compound, system, functional, remark, defect-induced shift in the Si 2p binding energy of the same atom [eV]
Si(110) with an overlayer of SiO2, Si atom (bonded to 2 O at 1.61 to 1.62 Å and 2 Si at 2.31 to 2.35 Å; bonded to the added O; 0.9 Å into the Si from the interface) at interstitial O (charge 0; 0.3 Å into the Si from the interface) in a stack, HSE06 ΔSCF, atoms' shifts narrowly missed their lab check; one small model of the interface; the frozen core made Si's shifts 12% too large in test molecules, 0.56
SiO2 on 4H-SiC(0001) and (000-1), Si atom (bonded to 3 C at 1.84 to 1.85 Å; 2.2 Å from the defect's centre; 1.2 Å into the 4H-SiC from the interface at the Si face (0001) of 4H-SiC) at an O vacancy with added F (charge 0; spin moment 1 μB; 1.0 Å into the amorphous SiO2 from the interface at the Si face (0001) of 4H-SiC) in a stack, r²SCAN ΔSCF on HSE06 geometries, atoms' shifts narrowly missed their lab check; one small model of the interface; the mean of any spin-split line; the frozen core made Si's shifts 12% too large in test molecules, -0.74